Simulation summary

When MgSb2O6 in P42/mnm is calculated with G0W0 from r²SCAN, before the exciton, the computed band gap by G0W0, before the exciton is 3.99 eV. When monoclinic rubidium zinc oxide Rb2Zn2O3 in C2/m is calculated with G0W0 from r²SCAN, before the exciton, the computed band gap by G0W0, before the exciton is 3.66 eV. When BeO in Fm-3m is calculated with G0W0 from r²SCAN, before the exciton, the computed band gap by G0W0, before the exciton is 11.72 eV. We ran G0W0 from r²SCAN, before the exciton on B1 strontia and found that its computed band gap by G0W0, before the exciton is 5.62 eV. When monoclinic Cs2KB6O10Br in Cm is calculated with G0W0 from r²SCAN, before the exciton, the computed band gap by G0W0, before the exciton is 8.24 eV. When tetragonal H2SiCO in P4/m is calculated with G0W0 from r²SCAN, before the exciton, the computed band gap by G0W0, before the exciton is 7.16 eV. We ran G0W0 from r²SCAN, before the exciton on Ga2S3 in I-42d and found that its computed band gap by G0W0, before the exciton is 3.15 eV. When monoclinic GaP6N11 in Cm is calculated with G0W0 from r²SCAN, before the exciton, the computed band gap by G0W0, before the exciton is 3.71 eV. When Y2O2(CN2) in P-3m1 is calculated with G0W0 from r²SCAN, before the exciton, the computed band gap by G0W0, before the exciton is 5.92 eV. When monoclinic Se4O7 in P21 is calculated with G0W0 from r²SCAN, before the exciton, the computed band gap by G0W0, before the exciton is 3.98 eV. We ran G0W0 from r²SCAN, before the exciton on Cs2Ba2SrO4 in P-3m1 and found that its computed band gap by G0W0, before the exciton is 3.06 eV. When HgPdO2 in P21/c is calculated with G0W0 from r²SCAN, before the exciton, the computed band gap by G0W0, before the exciton is 1.88 eV. We ran G0W0 from r²SCAN, before the exciton on cubic strontium metasilicate in Pm-3m and found that its computed band gap by G0W0, before the exciton is 5.88 eV. We ran G0W0 from r²SCAN, before the exciton on orthorhombic indium aluminum phosphide InAl2P3 in Cmc21 and found that its computed band gap by G0W0, before the exciton is 2.79 eV. We ran G0W0 from r²SCAN, before the exciton on AlSbO4 in I41md and found that its computed band gap by G0W0, before the exciton is 4.42 eV. We ran G0W0 from r²SCAN, before the exciton on rhombohedral Sn3Si2O(PO4)6 in R-3 and found that its computed band gap by G0W0, before the exciton is 7.96 eV. When quicklime is calculated with G0W0 from r²SCAN, before the exciton, the computed band gap by G0W0, before the exciton is 6.45 eV. When cubic ordered AlSb0.75As0.25 in P-43m is calculated with G0W0 from r²SCAN, before the exciton, the computed band gap by G0W0, before the exciton is 1.70 eV. We ran G0W0 from r²SCAN, before the exciton on triclinic CrC16S7F48 in P1 and found that its computed band gap by G0W0, before the exciton is 6.25 eV. We ran G0W0 from r²SCAN, before the exciton on MgZnO2 in P2/m and found that its computed band gap by G0W0, before the exciton is 4.48 eV. We ran G0W0 from r²SCAN, before the exciton on hexagonal tricalcium silicate in P63mc and found that its computed band gap by G0W0, before the exciton is 5.27 eV.